Calculated properties

- bare Ru(0001), reaction [CO2]H* + RuO4 → [CO2]ORuO2(OH)* at a full inhibitor layer of HCOOH (bound by HCOOH → CHO2* + ½ H2; 7.6 per nm²), 1.57 nm² cell: r2SCAN+rVV10 (remark: not checked against measurements) apparent barrier (transition state vs. separated reactants) -0.51 eV, barrier height measured from the adsorbed state 1.06 eV, ΔE_rxn (separated reactants → adsorbed products) -2.25 eV
- amorphous Si₃N₄, surface groups: 4.3 NH₂/nm² + 4.3 NH/nm², reaction [C2H3O2]* + HfCpCl3 → Cl* + [C2H3O2]Hf(C5H5)Cl2 (HfCpCl3 = trichloro(cyclopentadienyl)hafnium) at a full inhibitor layer of acetic acid (bound by AcOH + NH2* → C2H3O2* + NH3; 4.3 per nm²), 1.16 nm² cell: r2SCAN+rVV10 (remark: not checked against measurements; from a constrained structure, not a true saddle; its edge-sharing tetrahedra may be unusually reactive; one patch of a glass that a learned potential made; the slab has a lower form; the true top may be higher) apparent barrier (transition state vs. separated reactants) 0.38 eV, barrier height measured from the adsorbed state 1.39 eV
- a-SiO₂ with a surface OH coverage of 4.1 per nm², reaction O-[C8H11O2Si]* + Hf(NMe2)4 → O-Hf(NMe2)3* + [C8H11O2Si]NMe2 (Hf(NMe2)4 = tetrakis(dimethylamido)hafnium) at a full inhibitor layer of trimethoxy(phenyl)silane (bound by SiPh(OMe)3 + H* → SiC8H11O2* + CH4O; 2.1 per nm²), less one molecule per cell,, 1.45 nm² cell: ωB97M-V//r2SCAN+rVV10 (remark: not checked against measurements; from a constrained structure, not a true saddle; one patch of a glass that a learned potential made; the reference layer relaxed to a lower form; the slab has a lower form) apparent barrier (transition state vs. separated reactants) -0.15 eV, barrier height measured from the adsorbed state 0.97 eV
- pristine Co(0001), reaction Ru(tmm)(CO)3 → C7H5O3Ru* + H* (by C-H scission; Ru(tmm)(CO)3 = tricarbonyl(trimethylenemethane)ruthenium) at a full inhibitor layer of 3-hexyne (bound by hexyne → C6H9* + ½ H2; 3.4 per nm²), 1.47 nm² cell: optB88-vdW//r2SCAN+rVV10 (remark: not checked against measurements; the top may be a constrained point on the way into the layer) apparent barrier (transition state vs. separated reactants) 1.86 eV, ΔE_TS, inhibited minus uninhibited surface, each at its best site 3.83 eV
- bare Mo(110), reaction Mo(NtBu)2(NMe2)2 → Mo(NtBu)2(NMe2)* + NMe2* (Mo(NtBu)2(NMe2)2 = bis(tert-butylimido)bis(dimethylamido)molybdenum) at a full inhibitor layer of (dimethylamino)trimethylsilane (bound by SiMe3(NMe2) → SiC5H14N* + ½ H2; 2.0 per nm²), 1.54 nm² cell: r2SCAN+rVV10 (remark: not checked against measurements; the inhibitors move aside, over an unknown barrier) apparent barrier (transition state vs. separated reactants) 1.02 eV, barrier height measured from the adsorbed state 2.32 eV, ΔE_TS, inhibited minus uninhibited surface, each at its best site 5.68 eV
- clean Ge(001) 2×1, reaction GeH4(g) → GeH3* + H* (dissociative adsorption; GeH3 goes to the P atom and H to the Ge atom) at the two atoms of one dimer (bare Ge and bare P), 2.56 nm² cell: HSE06-D3(BJ)//r2SCAN+rVV10 (remark: r2SCAN+rVV10 missed its lab check on barriers; its electronic state is in doubt) apparent activation energy (TS relative to the separated reactants) 0.08 eV
- bare (001) face of TiSi₂ in the C54 structure (Strukturbericht notation), reaction Hf(NMe2)4 → Hf(NMe2)3* + NMe2* (Hf(NMe2)4 = tetrakis(dimethylamido)hafnium) at a full inhibitor layer of trimethoxy(propyl)silane (bound by Si(nPr)(OMe)3 → SiC5H13O2* + CH3O*; 1.3 per nm²), 1.57 nm² cell: rev-vdW-DF2//r2SCAN+rVV10 (remark: not checked against measurements; from a constrained structure, not a true saddle; the slab has a lower form) apparent barrier (transition state vs. separated reactants) 1.28 eV, barrier height measured from the adsorbed state 1.96 eV, ΔE_TS, inhibited minus uninhibited surface, each at its best site 3.90 eV
- amorphous Al2O3 with 7.2 OH per nm², reaction HCOOH → O2CH* + H* (by O-H scission), 1.11 nm² cell: ωB97M-V//r2SCAN+rVV10 (remark: r2SCAN+rVV10 missed its lab check on barriers; one patch of a glass that a learned potential made; the slab has a lower form) apparent barrier (transition state vs. separated reactants) -0.98 eV